Simulation summary

crystal & space group & system & theory & result & experimental value \\
\hline
HgSO4 & C2/c & - & r2SCANh & calculated lowest direct bandgap 3.86 eV; mass density 5.45 g/cm3; decomposition energy ΔE$_d$ (compound minus competing phases) 46 meV/atom & HgSO4 (Pmn21): density = 6.47 g/cm³ \\
KRh(CN)$_2$ & #38 & - & r²SCAN & total magnetic moment per atom 0.00 μB per atom & - \\
intermetallic Eu$_3$Ni$_4$Ga$_4$ & #217 & - & GGA-PBE & heat of formation -0.50 eV/atom & - \\
Pb4MgTi2WO12 & I4/mmm & - & r²SCAN & cell volume per atom 12.5 Å^3/atom & - \\
CaMg2 & P6/mmm & no spin & GGA-PBE & K$_0$ 27 GPa & CaMg2 (P63/mmc): bulk modulus = 28.9 GPa \\
cesium silver titanium sulfide Cs$_2$Ag$_2$TiS$_4$ & #132 & - & HSE & calculated lowest direct bandgap 2.88 eV & - \\
SbBO$_3$ & #161 & - & r2SCAN+D4 & heat of formation -1.94 eV/atom & - \\
Rb$_2$Zr(BO$_3$)$_2$ & #166 & - & r2SCAN+rVV10 & heat of formation -2.87 eV/atom & - \\
lithium vanadium molybdenum oxide LiVMoO$_6$ & #8 & - & HSE & calculated lowest direct bandgap 4.21 eV & - \\
potassium lead aluminum oxide KPbAlO$_4$ & #82 & - & GGA-PBE & heat of formation -1.73 eV/atom & - \\
potassium lithium thallium chloride K$_2$LiTlCl$_6$ & #225 & gap: HSE06, wavelength: 589, thickness: 500 & r2SCAN+rVV10 & calculated Kane energy at the minimum direct band gap 0.00 eV & - \\
LiAlSiC2 & P3m1 & - & r²SCAN & mass density 2.67 g/cm3; atomisation energy per atom 5.12 eV/atom & - \\
potassium iron palladium oxide K$_2$Fe$_2$PdO$_5$ & #74 & - & r²SCAN & highest magnetic moment on any atom 3.46 Bohr magnetons; volume magnetization μ$_{0M}$ 0.00 T; energy by which FM order is favored over the best competing order -361 meV per magnetic atom & - \\
MgTh2N3I & P-3m1 & - & r2SCAN+rVV10 & cell volume per atom 19.6 Å^3/atom & - \\
SmMo$_2$SiC & #63 & - & GGA-PBE & rigidity modulus 67 GPa; modulus of elasticity 177 GPa & - \\
Gd2Pd2Sn & P4/mbm & - & r²SCAN & heat of formation -0.92 eV/atom & - \\
rubidium gadolinium oxide Rb$_{17}$Gd$_5$O$_{16}$ & #8 & - & r²SCAN & cell volume per atom 24.6 Å^3/atom & - \\
intermetallic Li$_2$Rh & #225 & - & r²SCAN & mass density 4.10 g/cm3; decomposition energy ΔE$_d$ (compound minus competing phases) 627 meV/atom; atomisation energy per atom 2.37 eV/atom; density of states at the Fermi energy 0.58 per eV per atom & - \\
CoCrO3(PO4) & P21 & - & r2SCAN+U & mass density 3.06 g/cm3; decomposition energy ΔE$_d$ (compound minus competing phases) 58 meV/atom & - \\
scandium tungsten oxide ScWO$_4$ & #2 & - & r2SCANh & cell volume per atom 11.4 Å^3/atom & - \\
Ba2CaReO6 & Fm-3m & - & r²SCAN & highest magnetic moment on any atom 0.45 Bohr magnetons; volume magnetization μ$_{0M}$ 0.08 T; abs(P(E$_F$)) 99 %; energy by which FM order is favored over the best competing order 9 meV per magnetic atom & - \\
thallium platinum selenide TlPt$_2$Se$_3$ & #164 & - & HSE & calculated lowest direct bandgap 0.99 eV; mass density 9.74 g/cm3; decomposition energy ΔE$_d$ (compound minus competing phases) -49 meV/atom & - \\
strontium gallium osmium oxide SrGaOsO$_5$ & #15 & - & r²SCAN & highest magnetic moment on any atom 1.17 Bohr magnetons; volume magnetization μ$_{0M}$ 0.00 T; energy by which FM order is favored over the best competing order -223 meV per magnetic atom & - \\
V$_2$SnC MAX phase & - & - & r²SCAN & cell volume per atom 13.5 Å^3/atom & - \\